[PBEsol] HfSi as a non-crystalline solid, melt-and-quench method (remark: a learned potential made the glass): mass density (ρm) = 9.82 g/cc, volume change from the Pnma crystal with as many atoms (uncertain by 0.5 points or more) = 4.7 %
[HSE06] O interstitial in amorphous In-Ga-Zn-O (In:Ga:Zn = 3:2:1), at a site where it rests at charge 0 as a peroxide ion, with O bonded to Ga at 1.91 Å, In at 2.16 Å, and O bonded to Zn at 1.98 Å, Ga at 2.01 Å, Fermi level at the conduction band minimum, against ½O2 (remark: a learned potential made the glass; not checked against measurements, and a related check on crystals missed; one site in one model): E^f (q = 0) = 0.82 eV, E^f (q = -2) = -0.93 eV